{"formula": "rhombohedral cadmium zinc telluride CdZnTe2", "sg": "R3m", "case": "neutral tellurium-on-cadmium antisite (site 4 of 4), 48-atom cell, from the pure elements", "xc": "HSE06", "remark": "doubtful: it includes the strain energy of another functional's geometry", "E_f [eV]": 2.84}
{"formula": "orthorhombic tantalum molybdenum sulfide TaMoS4", "sg": "Pmma", "case": "ultrathin sheet, 1 layer", "xc": "LDA", "N(E) within ~0.2 eV of EF [states/eV per atom]": 0.464}
{"formula": "tetragonal scandium ruthenium nickel silicide ScRuNiSi2", "sg": "I-4m2", "case": "(100) surface plane, 11.5 Å film", "xc": "LDA", "calculated band gap [eV]": 0.00}
{"formula": "VCr3", "sg": "P4/mmm", "case": "Nb substituting for V, 1 in 8", "xc": "PBEsol", "substitution energy [eV]": 0.85}
{"formula": "monoclinic sodium tantalum bromide NaTaBr6", "sg": "C2/m", "case": "ultrathin sheet, 2 layers", "xc": "rVV10", "remark": "doubtful", "effective mass of electrons [m₀]": 1.46}
{"formula": "rhombohedral hafnium titanium nitride HfTiN2", "sg": "R-3m", "case": "selenium substitutional on nitrogen, 1 in 14", "xc": "r2SCAN", "unit cell dimension a [Å]": 3.175, "lattice parameter c [Å]": 15.39, "average distance from the dopant site to its 6 nearest neighbors [Å]": 2.488, "change in average atomic volume [%]": 5.521}
{"formula": "monoclinic Ag2Al2S3Te", "sg": "C2", "xc": "TPSS", "ΔEf [eV per atom]": -0.61}
{"formula": "γ-WO3", "case": "nickel substitutional on tungsten (site 2 of 2), 1 in 8", "xc": "r2SCAN", "substitution energy [eV]": 10.51}
{"formula": "rhombohedral rubidium bismuth fluoride Rb3BiF6", "sg": "R3", "case": "neutral oxygen interstitial, 30-atom cell, from the pure elements", "xc": "vdW-DF", "remark": "doubtful: it includes the strain energy of another functional's geometry", "E_f [eV]": 2.13}
{"formula": "Mg2HgZnTe4", "sg": "Pm", "case": "Bi substituting for Te (next to 1 Hg, 1 Mg and 2 Zn), 1 in 16", "xc": "HSE06", "calculated largest energy gap near the Fermi level [eV]": 0.975, "calculated highest occupied to lowest unoccupied eigenvalue gap [eV]": 0.000}
{"formula": "tungsten molybdenum telluride WMoTe4", "case": "ultrathin sheet", "xc": "PBEsol", "calculated largest energy gap near the Fermi level [eV]": 1.177, "calculated highest occupied to lowest unoccupied eigenvalue gap [eV]": 1.177}
{"formula": "rhombohedral intermetallic MgYAu4Al2", "sg": "R-3m", "case": "neutral gold vacancy defect (14-fold site), 32-atom cell", "xc": "AM05", "N(E) within ~0.4 eV of EF [states/eV per atom]": 0.382}
{"formula": "rhombohedral intermetallic Sc4RuZnGa2", "sg": "R-3m", "case": "(10-10) surface plane, 4.0 Å film", "xc": "r2SCAN", "workfunction [eV]": 3.42}
{"formula": "monoclinic GaAlS2Se", "sg": "Cm", "case": "(010) surface plane, 11.2 Å film", "xc": "WC", "remark": "doubtful: it includes the strain energy of another functional's geometry", "surface formation energy [J m⁻²]": 0.43}
{"formula": "cubic intermetallic Ta2WMn", "sg": "Fm-3m", "case": "(110) surface plane, 6.6 Å film", "xc": "PBEsol+SOC", "workfunction [eV]": 4.79}
{"formula": "tetragonal intermetallic ScIn", "sg": "P4/mmm", "case": "hafnium substitutional on scandium, 1 in 16", "xc": "r2SCAN", "substitution energy [eV]": 0.77}
{"formula": "B2 MnPd", "sg": "Pm-3m", "case": "lead substitutional on manganese, 1 in 16", "xc": "PBEsol", "substitution energy [eV]": 0.27}
{"formula": "triclinic SnSbTe3", "sg": "P-1", "xc": "rVV10", "N(E) within ~0.4 eV of EF [states/eV per atom]": 0.494}
{"formula": "intermetallic V4Pd5", "case": "(001)-oriented film, about 7 Å thick, with Ag for the outermost Pd", "xc": "PBEsol", "average nearest-neighbor distance [Å]": 2.500, "separation of the outermost nuclei along the surface normal [Å]": 5.964, "nearest-neighbor distance between a substituted site and the rest of the film [Å]": 2.704}
{"formula": "orthorhombic barium copper sulfide BaCu2S2", "sg": "Pnma", "case": "neutral sulfur vacancy defect (site 1 of 2), 40-atom cell", "experiment": "undoped BaCu2S2 (α, Pnma): band gap 2.3 eV", "xc": "BEEF-vdW", "calculated largest energy gap near the Fermi level [eV]": 1.269, "calculated highest occupied to lowest unoccupied eigenvalue gap [eV]": 1.269}
{"formula": "monoclinic InVO4", "sg": "C2/m", "case": "Nb substituting for In (site 2 of 2), 1 in 4", "xc": "r2SCAN+D3(BJ)-ATM", "M_tot per cell [μB]": 2, "highest spin moment of any atom [μB]": 0.584}
{"formula": "orthorhombic intermetallic LuSn2", "sg": "Cmcm", "case": "(001) surface plane, 8.5 Å film", "xc": "HSE06", "calculated band gap [eV]": 0.00}
{"formula": "NbVP", "sg": "P31m", "case": "neutral Nb-on-V antisite, 27-atom cell, from the pure elements", "xc": "TM", "remark": "doubtful: it includes the strain energy of another functional's geometry", "E_f [eV]": 0.56}
{"formula": "tetragonal PuOCl", "sg": "P4/nmm", "case": "(100) surface plane, 7.9 Å film", "xc": "HSE06", "VBM depth below vacuum [eV]": 4.61}
{"formula": "orthorhombic titanium molybdenum silicide TiMoSi", "sg": "Pnma", "case": "rhenium substitutional on molybdenum, 1 in 8", "xc": "r2SCAN+D3(BJ)-ATM+SOC", "remark": "doubtful: it includes the strain energy of another functional's geometry", "substitution energy [eV]": 0.04}
{"formula": "orthorhombic intermetallic IrNiCu2Al4", "sg": "Cmm2", "case": "platinum substitutional on iridium, 1 in 4", "xc": "LDA", "N(E) within ~0.4 eV of EF [states/eV per atom]": 0.277}
{"formula": "monoclinic magnesium mercury zinc telluride MgHgZn3Te5", "sg": "Cm", "case": "neutral magnesium-on-zinc antisite (site 2 of 3), 30-atom cell, from the pure elements", "xc": "PET-OMAD-S (machine-learned potential)", "E_f [eV]": -0.85}
{"formula": "cubic intermetallic Bi2Pd", "sg": "Pa-3", "case": "lead substitutional on bismuth, 1 in 16", "xc": "rev-vdW-DF2", "N(E) within ~0.4 eV of EF [states/eV per atom]": 0.483}
{"formula": "orthorhombic scandium silver zinc fluoride ScAg2ZnF7", "sg": "Imm2", "case": "cadmium substitutional on zinc, 1 in 4", "xc": "LDA", "remark": "doubtful: it includes the strain energy of another functional's geometry", "substitution energy [eV]": 1.10}
{"formula": "hexagonal V2CS", "sg": "P6_3/mmc", "xc": "r2SCAN", "N(E) within ~0.4 eV of EF [states/eV per atom]": 0.683}
{"formula": "rhombohedral intermetallic MnRuFeAl", "sg": "R3m", "xc": "PBEsol", "remark": "doubtful: the average over energy may be far from the value at the Fermi level itself, and can even change the other way", "N(E) within ~0.4 eV of EF [states/eV per atom]": 0.604}
{"formula": "tetragonal indium aluminum phosphide In4AlP5", "sg": "I-4m2", "case": "(100) surface plane, 6.1 Å film", "xc": "HSEsol", "remark": "doubtful: it includes the strain energy of another functional's geometry", "surface formation energy [J m⁻²]": 0.86}